DFT results

compound, symmetry, system, functional, remark, result
epsilon-FeSi-type nickel monosilicide, -, "Zn substitutional on Si, 1-in-16 replacement", DFT-LDA, "doubtful: the average over energy may be far from the value at the Fermi level itself, and can even change the other way", density of states within about 0.4 eV of the Fermi level 0.334 states/eV per atom
LaCu6Si2, P4/mmm, -, HSE, -, density of states within about 0.4 eV of the Fermi level 0.301 states/eV per atom
orthorhombic HfTi5Ga6, Immm, -, GGA-PBEsol, -, density of states within about 0.4 eV of the Fermi level 0.725 states/eV per atom
monoclinic Ga6NSb3As2, Pm, -, HSE, -, density of states within about 0.4 eV of the Fermi level 0.101 states/eV per atom
tetragonal MgPd2Ga, P4/mmm, "neutral Ga-on-Pd antisite, cell size N_atoms = 32", HSE, -, density of states within about 0.4 eV of the Fermi level 0.301 states/eV per atom
cubic Ni2CuSb, Fm-3m, -, r2SCAN+rVV10, -, density of states within about 0.4 eV of the Fermi level 0.476 states/eV per atom
tetragonal FeAlSi, I4mm, -, OFR2, -, density of states within about 0.4 eV of the Fermi level 0.204 states/eV per atom; spin polarisation near the Fermi level 58.96 %; largest spin moment on one atom 1.112 μB
orthorhombic TiV2C2, Immm, "N substitutional on C, 25% N doping", LAK, -, density of states within about 0.4 eV of the Fermi level 0.435 states/eV per atom